Computed values

Task: estimate the LAK result for orthorhombic Ga2AlAsSb2 (Imm2) (remark: doubtful: it includes the strain energy of another functional's geometry).
Answer: formation energy from the elements -0.32 eV atom⁻¹

Q: What does r2SCAN give for a neutral missing Au atom (VAu) in rhombohedral PdAu (R-3m) (32-atom cell, Pd-rich growth conditions) (remark: doubtful)?
A: The defect formation energy is 1.04 eV.

Task: estimate the HSE03 result for a (110) film of HfNiSi (about 10 Å thick (on the ordered crystal's own axes), with Pd for the outermost Hf) (remark: doubtful: this k-mesh is coarse for a metal).
Answer: work function 4.64 eV

Q: What does PBE give for a sheet of monoclinic HfVS4 (P2/m) (N = 2 layers)?
A: The work function is 5.88 eV.

Q: What does PBEsol give for the (100) surface of WFeCo2P2 (Pmn21) (5.4 Å film)?
A: The work function is 4.85 eV.

Task: estimate the HSE06 result for the (110) surface of ThSiO4 (I41/amd) (10.1 Å film).
Answer: ionisation energy 8.08 eV

Task: estimate the PBEsol result for the (010) surface of orthorhombic NaCoO2 (Pmmn) (6.5 Å slab).
Answer: surface energy per unit area 0.44 J/m2

Q: What does RPBE+U give for a (010) film of TiSnO4 (film thickness ca. 10 Å, Miller indices {110} in the underlying tetragonal lattice, Se substitution at the outermost O positions)?
A: The work function is 5.35 eV.

Task: estimate the PBE+D3 result for the (010) surface of monoclinic MgZn3S3Se (Cm) (3.9 Å slab) (remark: doubtful: it includes the strain energy of another functional's geometry).
Answer: surface energy per unit area 0.59 J/m2

Q: What does PBE+D3(BJ) give for a sheet of stage-2 lithiated graphite (LiC12) (N = 2 layers)?
A: The work function is 3.29 eV.

Task: estimate the PBE result for the (010) surface of monoclinic HfO2 (P21/c) (7.8 Å slab).
Answer: average nearest-neighbor distance 2.015 Å, film thickness measured between the outermost atomic centers 6.756 Å and minimum distance between any two atoms 1.921 Å

Task: estimate the r2SCAN result for monoclinic Ba2BiTaO6 (C2/m).
Answer: formation energy from the elements -2.81 eV atom⁻¹

Task: estimate the PBEsol result for the (0001) surface of rhombohedral ordered W0.8Mo0.2 (R-3m) (13.7 Å slab).
Answer: DOS near E_F (about ±0.2 eV) 0.564 states/eV per atom

Q: What does WC give for the (110) surface of L10 NiFe (P4/mmm) (7.0 Å slab)?
A: The total magnetic moment per atom is 1.67 μ_B/atom.

Task: estimate the PBEsol result for monoclinic MgSb2 (P21/m).
Answer: volume per atom 25.9 Å3/atom

Q: What does PBE give for tetragonal Ba4Sn2TiNbO12 (I4/mmm)?
A: The DOS near E_F (about ±0.4 eV) is 0.107 states/eV per atom and the ΔH_mix relative to Ba2SnTiO6 (P4/mmm) and Ba2SnNbO6 (P4/mmm) is -13.02 meV/atom.